compound, system, theory, remark, log10 of the uptake selectivity for Mo(110) over AlN (ratio of rates) at 250 °C, log10 of the uptake selectivity for Mo(110) over AlN (ratio of rates) at 400 °C, log10 of the uptake selectivity for Mo(110) over AlN (ratio of rates) at 550 °C
bare Mo(110) vs. AlN(0001) with θ(NH2) = 0.75 and θ(NH3) = 0.25 per top Al atom, "initial uptake of MoCl5 after the inhibitor aniline (100 Pa; a layer with a one-molecule gap in each cell wherever it stays), P_prec = 10 Pa", transition-state theory on r2SCAN+rVV10 (no better than guessing on published processes), "this method missed its lab check on sticking probabilities; first steps on ideal surfaces, not a film's selectivity; this approach missed its lab check on selectivity; uptake on AlN may be too low; uptake on Mo(110) may be too high", 3.2, 3.6, 3.8